r²SCAN gives Ba2Sr3InAl5 (space group P-6m2) an absorption of a small sphere in water (400 to 700 nm) of 20 μm²/μm³ and an absorption of a small sphere in water (700 to 1350 nm) of 7.5 μm²/μm³. r2SCAN+U predicts that Sr2Mo2O5N (space group Pmmm, No. 47) has a plasma frequency of 3.38 eV, a rms Fermi velocity of 5.27 ×10⁵ m/s, a resistivity times mean free path of 23.2 ×10⁻¹⁶ Ω m², a lowest plasma frequency of 0.19 eV, a highest plasma frequency of 4.64 eV and a resistivity times mean free path along best axis of 13.6 ×10⁻¹⁶ Ω m². r2SCAN+rVV10 predicts that CeSb3S6 (space group P21/m, No. 11) has a site moments (Ce) of 0.97 μB. r2SCAN+rVV10 predicts that RbBiIn2I6 (space group R3, No. 146) has a mean Bader charge (Rb) of 0.84 e, a mean Bader charge (Bi) of 1.20 e, a mean Bader charge (In) of 0.63 e and a mean Bader charge (I) of -0.55 e. r²SCAN predicts that GdPtSn (space group Pnma, No. 62) has an elastic constant (C11) of 167 GPa, an elastic constant (C12) of 67.4 GPa, an elastic constant (C13) of 70.0 GPa, an elastic constant (C22) of 179 GPa, an elastic constant (C23) of 123 GPa and an elastic constant (C33) of 182 GPa. r2SCAN+rVV10 predicts that LiTl3Sb2Se6 (space group C2/m, No. 12) has an interband ε2 (3 eV) of 18 and an interband ε2 (5 eV) of 4.9. r²SCAN predicts that Tm2Ni12P7 (space group P-6, No. 174) has a mean Bader basin volume (Tm) of 13.4 Å³, a mean Bader basin volume (Ni) of 10.5 Å³ and a mean Bader basin volume (P) of 14.3 Å³. r²SCAN predicts that Y3Mg3CuZnGa (space group P-6, No. 174) has a states at the Fermi level per eV per atom of its element (Y 4d) of 1.25, a states at the Fermi level per eV per atom of its element (Cu 3d) of 0.057, a states at the Fermi level per eV per atom of its element (Zn 3d) of 0.012, a states at the Fermi level per eV per atom of its element (Ga 4s) of 0.025 and a states at the Fermi level per eV per atom of its element (Ga 4p) of 0.38. r²SCAN predicts that Sr2MgIn7 (space group P-4m2, No. 115) has an absorption of a small sphere in water (400 to 700 nm) of 11 μm²/μm³ and an absorption of a small sphere in water (700 to 1350 nm) of 4.8 μm²/μm³. r2SCAN+rVV10 predicts that Nb2CSe2 (space group R-3m, No. 166) has a unscreened plasma energy of free electrons of 3.17 eV, a least unscreened plasma energy over polarisations of 1.30 eV, a lowest plasmon of 21.48 eV, a sunlight absorbed by an opaque piece of 53 %, a daylight through a 10 nm film of 37 % and a width of hyperbolic range of 0.00 eV. r²SCAN predicts that Sc2Se (space group P63/mmc) has a mean interband ε2 from 800 to 2500 nm of 13. r2SCAN+U gives ZnCrRhO4 (space group Imma, No. 74) an elastic constant (C11) of 286 GPa, an elastic constant (C12) of 141 GPa, an elastic constant (C13) of 151 GPa, an elastic constant (C22) of 321 GPa, an elastic constant (C23) of 173 GPa and an elastic constant (C33) of 272 GPa. r2SCAN+rVV10 predicts that KBa4Sb3O (space group I4/mcm, No. 140) has a mean Bader basin volume (K) of 22.9 Å³, a mean Bader basin volume (Ba) of 30.3 Å³, a mean Bader basin volume (Sb) of 53.4 Å³ and a mean Bader basin volume (O) of 19.2 Å³. r²SCAN gives GdTbZn2As2O2 (space group P4mm, No. 99) a formation energy of -2.03 eV/atom. r2SCAN+rVV10 gives ordered Ba2.5Sr2.5Bi3 (space group Amm2, No. 38) a volume of 40.8 Å³/atom. r2SCAN+U gives AgCoIrF6 (space group P-31c, No. 163) a formation energy of -1.72 eV/atom.